Computed values

Calculations on the (001) surface of BaAg4Sb2 (P42/mnm) (11.2 Å thick) with hybrid DFT (HSE06) yield a calculated energy band gap of 0.00 eV. With hybrid DFT (HSE06), we obtain for the (110) surface of RhCu4Al5 (P4/m) (9.3 Å thick) a calculated energy band gap of 0.00 eV.